{"formula": "SrMgCuZn", "sg": "R3m", "xc": "DFT-PBEsol", "orientation-averaged ρλ product [10⁻¹⁶ Ω m²]": 13.04, "ρ0λ within the basal plane [10⁻¹⁶ Ω m²]": 11.80, "product of resistivity and electron mean free path along the c direction [10⁻¹⁶ Ω m²]": 16.50, "Poisson's ratio (Hill)": 0.307, "speed of sound (longitudinal, polycrystalline) [km s⁻¹]": 3.810, "aggregate shear-wave velocity VS [km s⁻¹]": 2.011}
{"formula": "HfLiZn", "sg": "P-6m2", "xc": "DFT-PBEsol", "orientation-averaged ρλ product [10⁻¹⁶ Ω m²]": 11.92, "ρ0λ within the basal plane [10⁻¹⁶ Ω m²]": 25.42, "product of resistivity and electron mean free path along the c direction [10⁻¹⁶ Ω m²]": 5.782, "Poisson's ratio (Hill)": 0.264, "speed of sound (longitudinal, polycrystalline) [km s⁻¹]": 3.929, "aggregate shear-wave velocity VS [km s⁻¹]": 2.224}
{"formula": "CuAuAg2", "sg": "P4/mmm", "xc": "DFT-PBEsol", "orientation-averaged ρλ product [10⁻¹⁶ Ω m²]": 8.462, "ρ0λ within the basal plane [10⁻¹⁶ Ω m²]": 8.133, "product of resistivity and electron mean free path along the c direction [10⁻¹⁶ Ω m²]": 9.206, "Poisson's ratio (Hill)": 0.380, "speed of sound (longitudinal, polycrystalline) [km s⁻¹]": 3.877, "aggregate shear-wave velocity VS [km s⁻¹]": 1.709}
{"formula": "AgScSi", "sg": "P-6m2", "xc": "DFT-PBEsol", "orientation-averaged ρλ product [10⁻¹⁶ Ω m²]": 13.47, "ρ0λ within the basal plane [10⁻¹⁶ Ω m²]": 16.86, "product of resistivity and electron mean free path along the c direction [10⁻¹⁶ Ω m²]": 9.612, "Poisson's ratio (Hill)": 0.265, "speed of sound (longitudinal, polycrystalline) [km s⁻¹]": 5.746, "aggregate shear-wave velocity VS [km s⁻¹]": 3.249}
{"formula": "MgAuZn2", "sg": "I-4m2", "xc": "DFT-PBEsol", "orientation-averaged ρλ product [10⁻¹⁶ Ω m²]": 10.80, "ρ0λ within the basal plane [10⁻¹⁶ Ω m²]": 10.15, "product of resistivity and electron mean free path along the c direction [10⁻¹⁶ Ω m²]": 12.40, "Poisson's ratio (Hill)": 0.370, "speed of sound (longitudinal, polycrystalline) [km s⁻¹]": 3.710, "aggregate shear-wave velocity VS [km s⁻¹]": 1.687}
{"formula": "NiZrHf2", "sg": "P4/mmm", "xc": "DFT-PBEsol", "orientation-averaged ρλ product [10⁻¹⁶ Ω m²]": 11.68, "ρ0λ within the basal plane [10⁻¹⁶ Ω m²]": 12.19, "product of resistivity and electron mean free path along the c direction [10⁻¹⁶ Ω m²]": 10.77, "Poisson's ratio (Hill)": 0.311, "speed of sound (longitudinal, polycrystalline) [km s⁻¹]": 4.209, "aggregate shear-wave velocity VS [km s⁻¹]": 2.206}
{"formula": "Ni2ZrSc", "sg": "P4/mmm", "xc": "DFT-PBEsol", "orientation-averaged ρλ product [10⁻¹⁶ Ω m²]": 7.340, "ρ0λ within the basal plane [10⁻¹⁶ Ω m²]": 7.439, "product of resistivity and electron mean free path along the c direction [10⁻¹⁶ Ω m²]": 7.149, "Poisson's ratio (Hill)": 0.342, "speed of sound (longitudinal, polycrystalline) [km s⁻¹]": 5.191, "aggregate shear-wave velocity VS [km s⁻¹]": 2.546}
{"formula": "CuAgY2", "sg": "P4/mmm", "xc": "DFT-PBEsol", "orientation-averaged ρλ product [10⁻¹⁶ Ω m²]": 12.13, "ρ0λ within the basal plane [10⁻¹⁶ Ω m²]": 12.28, "product of resistivity and electron mean free path along the c direction [10⁻¹⁶ Ω m²]": 11.85, "Poisson's ratio (Hill)": 0.322, "speed of sound (longitudinal, polycrystalline) [km s⁻¹]": 4.211, "aggregate shear-wave velocity VS [km s⁻¹]": 2.160}